First-principles data

compound, system, theory, remark, vertical level above valence band of Al0.25Ga0.75N (charge 0 to +1) [eV], relaxation energy after the vertical transition (charge 0 to +1) [eV], mass-weighted displacement ΔQ between the charge states (+1/0) [amu^½ Å]
interstitial H near the interface of Al2O3 on Al0.25Ga0.75N(0001), "5.0 Å into the Al0.25Ga0.75N from interface 2, the N face, (000-1), of Al0.25Ga0.75N against Al2O3, bonded to 1 N at charge +1, bonded to 2 Al + 1 Ga at charge -1", HSE06 hybrid DFT, one site in one model; one charge is only metastable; this method missed its lab check; includes rebonding, 0.09, 4.34, 8.5